Simulation summary

Q: What does DFT (PBE) give for Ti3NbN4 in I4/mmm?
A: The lattice constant a is 4.298 Å, the lattice constant c is 8.587 Å, the density is 6.124 g/cm³, the mean distance to the nearest neighbour is 2.130 Å and the shortest distance between two atoms is 2.101 Å.

Q: What does DFT (r2SCAN) give for As replacing P in Nb2CP in P63/mmc (1 of 8 replaced)?
A: The lattice constant a is 3.311 Å, the lattice constant c is 11.58 Å, the mean distance from the doped site to its 6 nearest neighbours is 2.631 Å and the change in volume per atom is 0.687 %.

Q: What does DFT (PBEsol) give for Al substituting for Cd in CsCdBr3 in P63/mmc (1 in 6)?
A: The lattice constant a is 7.568 Å, the lattice constant c is 6.695 Å, the mean distance from the doped site to its 6 nearest neighbours is 2.539 Å and the change in volume per atom is -1.496 %.

Q: What does DFT (PBE) give for Cl replacing S (site 2 of 3) in wittichenite BiCu3S3 (1 of 12 replaced)?
A: The lattice constant a is 6.923 Å, the lattice constant b is 7.702 Å, the lattice constant c is 10.47 Å, the mean distance from the doped site to its 4 nearest neighbours is 2.772 Å and the change in volume per atom is 0.177 %.

Q: What does DFT (PBE) give for Ga2Al2Se3S3 in P1?
A: The lattice constant a is 6.703 Å, the lattice constant b is 6.721 Å and the lattice constant c is 7.280 Å.

Task: estimate the DFT (PBEsol) result for Mo replacing Ta (site 1 of 2) in Ta2LiNaO6 in R3 (1 of 8 replaced).
Answer: lattice constant a 5.345 Å, lattice constant c 13.68 Å, mean distance from the doped site to its 6 nearest neighbours 1.944 Å and change in volume per atom -0.392 %

Q: What does PBE+D3(BJ) give for Br replacing Se (next to 3 Hf) in HfTaSe4 in P-6m2 (1 of 16 replaced)?
A: The lattice constant a is 3.519 Å, the lattice constant c is 12.75 Å, the mean distance from the doped site to its 3 nearest neighbours is 2.765 Å and the change in volume per atom is 0.281 %.

Task: estimate the PBE+D3(BJ) result for P substituting for S in 2H-MoS2 in P63/mmc (6.25% P).
Answer: lattice constant a 3.158 Å, lattice constant c 11.86 Å, mean distance from the doped site to its 3 nearest neighbours 2.410 Å and change in volume per atom -1.120 %